Calculations on the reaction Hf(OiPr)4 → Hf(OiPr)3* + OiPr* (Hf(OiPr)4 = tetraisopropoxohafnium) at a full inhibitor layer of butanethiol (bound by BuSH → C4H9* + S* + ½ H2; 2.7 per nm²), less one molecule per cell, on clean (110) surface of tungsten (1.48 nm² cell) with rev-vdW-DF2//r²SCAN+rVV10 (remark: not checked against measurements; the inhibitors move aside, over an unknown barrier) yield an E(adsorbed products) − E(separated reactants) of -1.08 eV.
Calculations on the reaction Ru(cyclo[CCHCHCHCH])* → Ru* + cyclo[CCHCHCHCH]* on Ru(10-15) with RPBE//rev-vdW-DF2 (remark: this method puts whole depositions too far uphill) yield a reaction energy with each species adsorbed separately of 0.13 eV.
Calculations on the reaction NiO(Cp)* → Ni(Cp)* + O* on Ni(111) with rev-vdW-DF2 (remark: this method puts whole depositions too far uphill) yield a reaction energy with each species adsorbed separately of -0.06 eV.
Calculations on the reaction SnCl4(g) → SnCl3* + Cl* (dissociative adsorption; the two halves go to the two atoms of one dimer) at whichever two nearby dimer atoms give the lowest path (bare Si and bare Si) on 2×1 reconstruction of the clean Si(001) surface (2.36 nm² cell) with r²SCAN+rVV10 (remark: not checked against measurements) yield an energy change on going from the separated reactants to the product of -3.57 eV.
Calculations on the reaction SiMe3Cl → SiC3H9* + Cl* (SiMe3Cl = chlorotrimethylsilane) on bare Mo(110) (1.12 nm² cell) with rev-vdW-DF2//r²SCAN+rVV10 (remark: not checked against measurements) yield a reaction energy from the separated reactants to the adsorbed products, with the surface annealed of -2.35 eV.
With optB88-vdW//rev-vdW-DF2, we obtain for the reaction H2* → 2 H* on Si-terminated TiSi(210) (axes b < c < a) (remark: not checked against measurements) a reaction energy with each species adsorbed separately of -0.07 eV.
With optB88-vdW//rev-vdW-DF2, we obtain for AlCl3(ads) → AlCl2(ads) + Cl(ads) on the Rh(111) surface (remark: this method puts whole depositions too far uphill) a reaction energy with each species adsorbed separately of -0.17 eV.
With r²SCAN+rVV10//rev-vdW-DF2, we obtain for the reaction TiCpCl* → Ti(Cp)* + Cl* on N/Ti-terminated TiN(100) (remark: this method puts whole depositions too far uphill) a reaction energy with each species adsorbed separately of 1.13 eV.
Calculations on the etch step (*O)2ZrF2 + HF(g) + H2O(g) → (*O)ZrF3···*OH + H2O(g) (HF adding across the Zr-O back bond, with H2O as the proton's relay; once the site has reacted with 1 HF; Zr in place of the reacting Si atom; the site also has a dative bond to *OH) on α-cristobalite SiO2(101) at a single-silanol coverage of 4.9 groups/nm² (1.63 nm² cell) with rev-vdW-DF2//r²SCAN+rVV10 (remark: not checked against measurements) yield a reaction energy ΔEr (free reactants → free products) of -0.66 eV and a reaction energy from separated reactants to separated products at the most favorable site found of -0.77 eV.
With optB88-vdW//rev-vdW-DF2, we obtain for CNH2* dissociation to NH2* + C* on MnP-type RhSi(011) (Si termination, b < a < c setting) (remark: not checked against measurements) a reaction energy with each species adsorbed separately of -0.02 eV.
With RPBE//rev-vdW-DF2, we obtain for MoOBr4* dissociation to MoBr4* + O* over the hexagonal MoSi2(10-11) surface with Si termination (remark: this method puts whole depositions too far uphill; the surface itself rearranges) a reaction energy with each species adsorbed separately of -0.59 eV.
Calculations on CH3NH2(ads) → CH2NH2(ads) + H(ads) on the Ir(111) surface with rev-vdW-DF2 (remark: not checked against measurements) yield a reaction energy with each species adsorbed separately of -0.17 eV.